Calculated properties

Compound; Space group; Case; Method; Remark; Result
NiAl; Pm-3m; (2 -1 1) surface, unreconstructed, vicinal to Al-ended (100), third lowest-energy edge termination in PBEsol at midway chemical potentials, whose least coordinated atom is Al with 4 neighbours, with 1 more Al atom per period than the crystal and its terraces would have; LDA on rescaled PBEsol geometries; not checked against measurements; workfunction 4.55 eV
α-cristobalite SiO2(101) with 4.9 single silanols per nm²; -; "gain peak (mostly the C-O stretch of CO bonded to Mo; the 3rd highest in wavenumber of 4 such) in the infrared difference spectrum (after less before, reacting groups only, field normal to the surface, 20 cm-1 line width) of the step Mo(CO)6 → Mo(CO)5* + CO, 1.6 nm² cell"; r2SCAN+rVV10; "not checked against measurements; the product may have lower forms"; increase in infrared intensity per cell (equivalent single line of the same height) 420 km/mol
adsorbed SiBrCH3 on Si-terminated tetragonal MoSi2(112); -; -; rev-vdW-DF2; -; "q_Bader(ads) 0.05 e; work function shift on adsorption at 1 adsorbate per 1.24 nm² 0.05 eV; highest adsorbate normal-mode frequency (harmonic approximation) 3026 1/cm"
AlN(0001) with 0.75 ML NH2 and 0.25 ML NH3 together capping every top Al atom; -; "C atom (in C2H3O2, which has no bond to the surface; bonded to 3 H and C) of reacted acetic acid (split into C2H3O2 (with no bond to the surface) and H (on N)), coverage 1.00 per nm²"; r2SCAN+rVV10; "the slab has an unscreened polarization field; other products may be lower"; "bond length d(C-H) 1.09 Å; C–C bond length 1.51 Å; height h above the top non-H atom of the adsorbate-free slab 4.3 Å"
P_S point defect in suspended monolayer 1T-PtS2; -; -; rev-vdW-DF2; not checked against measurements; formation energy when neutral (from black P and α-S) 1.07 eV
freestanding HfO2 membrane with (201) faces and 5 cation layers, derived from the antipolar orthorhombic Pbca polymorph; -; indexed on a 10.0 × 5.2 × 5.0 Å cell, bare; one-shot HSE06 on r2SCAN+rVV10 orbitals and geometries; "not checked against measurements; it may have no barrier to the lower form; only metastable"; "γ_surf (mean of both faces) 1.59 J/m²; E − E(bulk monoclinic P21/c) 790.5 meV per cation"
low-density a-InGaZnO4 model with ρ = 4.75 g·cm⁻³; -; hydroxyl's O at interstitial H (charge +1); HSE06 on r2SCAN geometries; "such values missed their lab check; a learned potential made the glass; some sites aren't minima in HSE06; some sites include a lasting rearrangement of the glass"; "32-site mean of the magnitude of C_Q = eQV_zz/h for O-17 5.93 MHz; smallest magnitude of C_Q = e²qQ/h for ¹⁷O among 32 sites 3.72 MHz; upper end of the range of ¹⁷O C_Q magnitudes across 32 sites 8.00 MHz; ¹⁷O NQCC (C_Q) magnitude scatter (1σ, N = 32 sites) 1.10 MHz; mean absolute ¹⁷O NQCC (C_Q) for the 4 sites with a first coordination shell of 1 Ga and 1 Zn 6.57 MHz; size of the quadrupole coupling C_Q of ¹⁷O (mean over the 4 sites where it's bonded to 2 In) 6.79 MHz"
the reaction Ru(C2H5)Cp(CO)2* + O* → Ru(C2H5)Cp(CO)* + CO2* on Ru(10-15); -; -; optB88-vdW//rev-vdW-DF2; this method puts whole depositions too far uphill; surface reaction energy ΔE, each adsorbate in its own cell -0.64 eV
bare Mo(110); -; tris(dimethylamino)(methyl)silane adsorbed, 1.12 nm² cell; optB88-vdW//r2SCAN+rVV10; not checked against measurements; ΔE_ads for the molecularly adsorbed state (negative = stable) -1.46 eV
amorphous mixed oxide of indium, gallium and zinc in the atomic proportions 4:1:1; -; "O atom (bonded to 2 In and 2 Zn; to 2 In and 1 Zn without the defect; 3.82 Å from the defect) at interstitial H (charge -1; as a hydroxyl; nearest metals Zn at 2.5 Å, In at 2.8 Å, In at 2.8 Å, Ga at 3.0 Å and Ga at 3.1 Å)"; r2SCAN; "such values missed their lab check; a learned potential made the glass; it may ionize in a larger cell; metals trap two of the electrons, and in HSE06 such forms are almost never as stable as charge +1"; "¹⁷O C_Q 1.67 MHz; EFG asymmetry parameter η 0.81"
CH3O adsorbed on Si-terminated ZrSi2(021) (axes c < a < b); -; -; r2SCAN+rVV10//rev-vdW-DF2; the same calculation in rev-vdW-DF2 missed its lab check; formation energy relative to CH4(g), H2O(g) and H2(g) -0.50 eV
SiO2 on Si(001) (model 2); -; Si dangling bond (backed by three Si, a model of the Pb1 centre) near the interface, 1.1 Å into the Si from interface 2, total charge -1, reaction: Si-H + H in a bond of the channel → bare Si + H2; HISS; "one path at one site in one model; the bonds that change differ from those named; the same calculation in HSE06 missed its lab check"; "Ea (forward) 0.83 eV; reverse activation energy 0.82 eV; energy of the final state relative to the initial state 0.00 eV"
NH2/NH-terminated amorphous Si3N4 (4.3 NH2/nm², 4.3 NH/nm²); -; "reaction [C4H7O2]* + MoCl5 → Cl* + [C4H7O2]MoCl4 at a full inhibitor layer of butanoic acid (bound by nPrCOOH + NH2* → C4H7O2* + NH3; 4.3 per nm²), less one molecule per cell,, 1.16 nm² cell, gas at 10 Pa"; transition-state theory on HSE06-D3(BJ)//r2SCAN+rVV10; "not checked against measurements; an unconfirmed saddle; its edge-sharing tetrahedra may be unusually reactive; one patch of a glass that a learned potential made; the separated products may be too high; the slab has a lower form; with estimated vibrations"; "log10 of the site-normalised net rate (s⁻¹) at 250 °C, parallel reactions not considered -14.7; log10 of the site-normalised net rate (s⁻¹) at 400 °C, parallel reactions not considered -11.9; log10 of the site-normalised net rate (s⁻¹) at 550 °C, parallel reactions not considered -10.1"
gas-phase ion-pair formation e⁻ + Co(acac)2 → Co(acac)⁺ + acac⁻ + e⁻; -; acac: acetylacetonato; PBE0-D3(BJ)//ωB97X-D3(BJ); not checked against measurements; thermochemical threshold at 0 K 8.37 eV
hexafluorobutadiene adsorbed on hydroxylated rutile SnO2(110), with 4.7 terminal OH and 4.7 bridging OH per nm²; -; coverage 0.78 per nm², intact; r2SCAN+rVV10; "electrons probably enter the slab's conduction band, so it's sensitive to the cell and method; a lower structure may have been missed; a bond of the surface opens"; nonlocal correlation contribution to the adsorption energy (dispersion) -0.47 eV
orthorhombic Pca2₁ HfO2 with Si on 6.25% of cation sites, the dopants ordered in consecutive neighbouring cation planes perpendicular to the polar phase's b axis; -; stress-free, Hf30Si2O64 cell, uniform polarization reversal with oxygen crossing the cation planes, through Pbcm; r2SCAN; "the same calculation in r2SCAN+rVV10 missed its lab check; real films switch at far lower fields"; "forward-switching intrinsic Ec, from the steepest gradient of the energy–polarization path 50.0 MV/cm; intrinsic switching field from the maximum slope of the energy path, backward 19.5 MV/cm"